DFT results

Formula  Symmetry  System  Method  Remark  Result
bismuth aluminum telluride BiAlTe$_{3}$  P2$_{1}$/m  -  PBEsol  -  formation energy -0.21 eV/atom
tin telluride SnTe$_{2}$  R$\bar{3}$m  in the unit cell of TiTe$_{2}$  SG4  -  density of states within about 0.2 eV of the Fermi level 0.633 states/eV per atom; mean Fermi velocity 6.662 10⁵ m/s
BaSrCdBr6  Imm2  -  PBEsol  -  formation energy -1.78 eV/atom
zinc yttrium oxide ZnY$_{2}$O$_{4}$  Fd$\bar{3}$m  -  PBEsol  -  static dielectric constant 17.8
lithium sodium zinc fluoride Li$_{2}$NaZnF$_{6}$  I4/m  -  HSE06  -  lowest optical phonon at the zone centre (negative if imaginary) -250.1 cm⁻¹
CaPd$_{2}$GeSi  I4mm  -  PBEsol  -  phonon-limited resistivity at 300 K 20.8 μΩ cm
LaAlSeS  Pm  -  TM  -  volume 23.2 Å³/atom
ordered LiGa$_{0.5}$Al$_{0.5}$O$_{2}$  I$\bar{4}$  -  LDA  -  bulk modulus 106 GPa
Hf-Zr-Ni compound Hf$_{2}$ZrNi  P4/mmm  -  PBEsol  -  bulk modulus 128 GPa
SrNiGe3  I4mm  -  PET-OMat-S (machine-learned potential)  -  shear modulus (Hill average) 35.11 GPa; Young's modulus (Hill average) 90.69 GPa; elastic constant C11 107.7 GPa; elastic constant C12 56.24 GPa; elastic constant C13 51.48 GPa; elastic constant C33 119.2 GPa
NaBaCaAgBr$_{6}$  R3  -  r²SCAN+D3(BJ)-ATM  doubtful: it includes the strain energy of another functional's geometry  energy of mixing from NaCa2AgBr6 and NaBa2AgBr6 in the R3 structure 6.842 meV/atom
BeAg2SnO4  I-4  on the lattice of BeAg2GeO4  r2SCAN  -  computed band gap 0.27 eV